First-principles data

Cl_O in the Ru(0001)/a-Al₂O₃/Ru(0001) stack, 2.0 Å from the electrode's outer plane at interface 1, at a site bonded to 2 Al + 1 Ru, 10.5×10¹³ per cm² by PBEsol (remark: one site in one model; the defect moves or rebonds away from this site; not checked against measurements) → formation energy with E_F at the electrode Fermi level, relative to Cl₂ and O₂ molecules 1.20 eV